Simulation summary

Al₂In₂AsSb₃ (space group Cmm2, no. 35) by r2SCAN (remark: doubtful: it includes the strain energy of another functional's geometry) => heat of formation -0.3 eV per atom
Co-Ni compound Co₂Ni₃ (space group Immm, no. 71), (001) face, 12.2 Å thick by PBEsol => average nearest-neighbor distance ⟨dNN⟩ 2.390 Å, slab thickness d between the centres of the outermost atoms 10.81 Å, minimum atomic pair distance r_min 2.356 Å
zinc-blende GaAs by LDA => calculated HOMO-LUMO energy gap ΔEHL 0.000 eV
Pb₃Si₂C₃, V(C)⁰ (site 1 of 3) in a sheet, 32-atom simulation cell by PBEsol (remark: doubtful) => electronic DOS in a window of about ±0.4 eV centered on the Fermi energy 0.267 states/eV per atom
CdO (space group Fm-3m) by LDA => electronic DOS in a window of about ±0.2 eV centered on the Fermi energy 0.228 states/eV per atom, mean Fermi velocity ⟨vF⟩ 2.429 10⁵ m/s
magnesium cadmium sulfide (Mg₄CdS₅) (space group R3m, no. 160), (11-20) face, 8.1 Å thick by PBE => specific surface energy 0.5 J/m^2
Ba₂OS(11-20) surface (space group R-3m, no. 166), 4.1 Å thick by PBEsol => average nearest-neighbor distance ⟨dNN⟩ 2.553 Å, slab thickness d between the centres of the outermost atoms 2.353 Å, minimum atomic pair distance r_min 2.410 Å
SnGe₆Si₃ (space group R3m, no. 160), Ga(Ge) (site 3 of 6), sublattice concentration 1/18 by GFN1-xTB (tight binding) => electronic DOS in a window of about ±0.4 eV centered on the Fermi energy 0.146 states/eV per atom
Sc2GaAlN4 (space group P3m1), neutral N interstitial, 32-atom cell by PBEsol => calculated maximum bandgap in the neighbourhood of the Fermi energy 1.193 eV, calculated HOMO-LUMO energy gap ΔEHL 0.223 eV
NbWSSe₃ (space group Pmm2, no. 25), Ta(Nb) (next to 4 S and 2 Se), sublattice concentration 1/4 by optB88-vdW (remark: doubtful: the cells may differ in a second way, such as a distortion that only some of them made, so their differences needn't come from the stated change) => electronic DOS in a window of about ±0.4 eV centered on the Fermi energy 0.405 states/eV per atom
molybdenum carbide (MoC), (10-10)-oriented film, slab thickness of about 8 Å by PBEsol => length of lattice vector a 2.886 Å, unit-cell edge length b 5.676 Å, average nearest-neighbor distance ⟨dNN⟩ 2.119 Å, out-of-plane distance between the outermost atoms 6.124 Å
barium strontium zirconium oxide (BaSr₃Zr₄O₁₂) (space group Pm, no. 6) by PBE => volume per atom 14 Å3/atom
2H-SnS2 (space group P-3m1), Hf substituting for Sn, 1 in 9 by PBE (remark: doubtful: it includes the strain energy of another functional's geometry) => ΔE_sub -3.4 eV
In2GaAs2Sb (space group P3m1), neutral As-on-Sb antisite, 24-atom cell by revPBE => electronic DOS in a window of about ±0.4 eV centered on the Fermi energy 0.058 states/eV per atom
Fe-Co-Ni compound FeCoNi (space group Imm2, no. 44), (100) face, 4.8 Å thick by LDA => maximum site-projected spin moment 2.736 μ_B
lutetium scandium telluride (Lu₅Sc₃Te) (space group P-62m, no. 189) by r2SCAN => electronic DOS in a window of about ±0.4 eV centered on the Fermi energy 0.933 states/eV per atom, Lu₈Te–Sc₈Te mixing energy (P-62m endmembers as reference) 21.65 meV per atom